DFT results

At the ωB97X-D3(BJ) level, the transition state of the gas-phase abstraction TiCpCl3 + SiCl3 → TiCpCl2 + SiCl4 (doublet pathway) shows a Ti-Cl distance (breaking bond) of 2.24 Å, a Ti-Cl Mayer bond order (breaking bond) of 1.07, a Si-Cl distance (forming bond) of 3.15 Å and a Si-Cl Mayer bond order (forming bond) of 0.08. At the ωB97X-D3(BJ) level, the formation of Ti(GeH$_{2}$Cl)Cl$_{3}$ from TiCl$_{4}$ and GeH$_{2}$ via gas-phase insertion shows a Ti-Cl distance (reacting bond in the first reactant) of 2.16 Å, a Ti-Cl Mayer bond order (reacting bond in the first reactant) of 1.20 and a Hirshfeld charge on the Ti in the first reactant of 0.42 e. According to ωB97X-D3(BJ), the gas-phase abstraction Ti(N(CH3)2)2Cl2 + SiH3 → Ti(N(CH3)2)2Cl + SiH3Cl has a Ti-Cl distance (reacting bond in the first reactant) of 2.23 Å, a Ti-Cl Mayer bond order (reacting bond in the first reactant) of 1.03 and a Hirshfeld charge on the Ti in the first reactant of 0.45 e.